We ran GGA-PBEsol on calcium carbide (CaC2) (space group #139) and found that its static dielectric constant is 10.0.
We ran HSE on the cobalt platinum bromide CoPtBr6 (space group #12) (spins antiparallel between neighbouring (110) planes) and found that its theoretical band gap E_g is 2.23 eV.